* ZrN [Fm-3m], La migration by the vacancy mechanism, on Zr's site, paired with a vacancy of Zr: optB86b-vdW on r2SCAN geometries (remark: not checked against measurements; activation energies built on it missed their lab check) migration barrier in all three dimensions 4.25 eV, energy of the highest solute–vacancy exchange transition state above the lowest-energy solute–vacancy pair 3.23 eV
* wet-etch step in which aqueous HF2⁻ and NH4⁺ together break the Si-Ge bond of the SiGe model SiH2(OH)-GeH3, associative route in 1 M pre-associated etchant with 3 extra explicit solvent waters: ωB97M-V/SMD//B3LYP-D4 (remark: this method missed its lab check) relative free energy of the product complex (PC) at 25 °C, with the sum of the isolated reactants set to zero -95.3 kJ mol⁻¹
* amorphous In-Zn oxide (In:Zn = 1:1), O atom (bonded to 2 In and 2 Zn; 2.90 Å from the defect) at an O vacancy (charge 0; the missing O was bonded to 3 In and 1 Zn; nearest metals Zn at 1.6 Å, In at 2.0 Å, In at 2.0 Å, In at 2.9 Å and In at 3.1 Å): r2SCAN (remark: not checked against measurements; a learned potential made the glass; with the core hole its sign may differ) initial-state O 1s core-level binding energy shift relative to the O average in the defect-free film 0.27 eV, initial-state O 1s core-level binding energy shift relative to the same atom in the defect-free structure 0.08 eV
* 9.8 H atoms nm⁻² on initially bare Si0.5Ge0.5(100) with p(2×2) buckled dimers, removal of one surface atom as GeH2(g), in-plane supercell area: 1.23 nm2: r2SCAN+rVV10 (remark: not checked against measurements; a rebuilt layer, which a real surface needn't reach; an upper bound; one random arrangement of the alloy) removal energy of the most easily removed site found, with surface species providing any ligands 3.98 eV
* tantalum(III) nitride [P-6m2, No. 187], tin at the tantalum position: r2SCAN Sn Bader charge 1.13 e, Sn magnetic moment 0 μ_B, Ω_rel 4.6 Å3, nearest Sn–N separation 2.36 angstrom, nearest Sn–Ta separation 2.91 angstrom
* In substituting for Si, plus added H, near the SiO2/Si(001) interface in structural model 3, located in Si, interface 1 at a distance of 3.4 Å: HSE06 (remark: one site in one model; a metastable level; the passivant doesn't stay bonded at the defect; its rebonding leaves an atom further out short of a bond; its depth differs with its charge; this method missed its lab check) (-1/-2) charge transition level above the Si VBM 1.09 eV
* ferroelectric orthorhombic hafnium(IV) oxide, strontium at the hafnium position next to a hydrogen interstitial defect, charge -1, C1 symmetry, local vibrational mode: the 3rd highest of 3, a bend or wag of H across its bond to O: RPBE at r2SCAN's lattice (remark: the structure may be metastable in r2SCAN; may lie within the host's longitudinal optical band) vibrational frequency in the harmonic approximation 802 cm-1
* 3C-carborundum [F-43m, No. 216], zinc at the silicon position, 3C polytype, charge +1, spin 3/2, about Td symmetry, nucleus: Si with 4 C at 1.87 to 1.89 Å, 1.87 Å from the atom with the most spin, mean of 12 alike: PBEsol on HSE06 geometries (remark: the isotropic part lacks core polarization) isotropic HFCC of ²⁹Si 4.46 MHz, ²⁹Si anisotropic hyperfine parameter b (with A∥ = a + 2b) -0.49 MHz